Simulation summary

Q: What does HSE06 give for a Li interstitial adjacent to Hf-site Ba (Liᵢ–Ba_Hf) in monoclinic hafnium oxide (charge 0, spin 1/2, about C1 symmetry, nucleus: Hf with 7 O at 2.02 to 2.22 Å, 2.17 Å from the atom with the most spin) (remark: this charge is never the stable one)?
A: The Voronoi spin population of the atom is -0.006 electrons, the l = 1 component of the spin population in the atom's PAW sphere is -0.001 electrons and the integrated d spin density inside the atomic PAW sphere is -0.005 electrons.

Task: estimate the HSE06 result for Si-site vanadium adjacent to Si-site B in 4H-silicon carbide (4H polytype, charge -1, spin 1/2, on the hexagonal site of Si and the quasi-cubic site of Si, about C1 symmetry, nucleus: Si with 4 C at 1.85 to 1.89 Å, 3.11 Å from the atom with the most spin).
Answer: Voronoi spin population of the atom 0.010 electrons, spin-up minus spin-down s occupation in the atom's PAW sphere 0.004 electrons and l = 1 component of the spin population in the atom's PAW sphere 0.005 electrons